DFT results

| Crystal | Space group | Functional | Remark | Result |
|---|---|---|---|---|
| MgPd2Zn2Ga2 | R-3m | DFT-r2SCAN | - | C_abs/V of a small sphere in water (400–700 nm) 17 μm²/μm³; C_abs/V of a small sphere in water (700–1350 nm) 2.9 μm²/μm³ |
| BaS6 | Pbca | r²SCAN+rVV10 | - | average electron effective mass 1.10 m_e |
| Li2Mg3Pt2Ga | P-4m2 | DFT-r2SCAN | - | CIELAB lightness L* 89; a* value -2; CIELAB b* 21; C* (CIELAB color) 22 |
| Cu3O2(SeO4) | Cmcm | r²SCAN+U | - | electric field gradient (EFG) V_zz at selenium nuclei -7.02 ×10²¹ V/m²; Se-site field-gradient asymmetry parameter 0.57 |
| Y12Fe6Ge | Im-3 | r²SCAN+SOC | - | m_L(Y) with spins along the a direction -0.003 Bohr magnetons; m_L(Fe) with spins along the a direction 0.040 Bohr magnetons |
| NaSiBO4 | P63 | DFT-r2SCAN | - | second-order elastic constant C11 207 GPa; second-order elastic constant C12 54.9 GPa; second-order elastic constant C13 33.6 GPa; second-order elastic constant C33 182 GPa; second-order elastic constant C44 70.2 GPa |
| YPt3P | P4mm | DFT-r2SCAN | metallic, and in good metals electrons carry most of the heat | electronic thermal conductivity from the Wiedemann–Franz law at room temperature 23 W m⁻¹ K⁻¹; Pugh ratio (K/G) 2.56; longitudinal sound velocity 4.55 km/s; shear sound velocity 2.31 km/s; mean sound speed 2.58 km/s; θ_D 297 K; amorphous limit of the lattice thermal conductivity 0.76 W m⁻¹ K⁻¹ |
| Fe2Ni5Ga | Fmmm | r²SCAN+SOC | - | spin magnetisation 1.10 T |